We ran ωB97M-V//ωB97X-D3(BJ) on gaseous Co(CH3CH(CH3)O)(tmeda)Cl (tmeda: tetramethylethylenediamine) and found that its multiplicity of the electronic ground state is 4.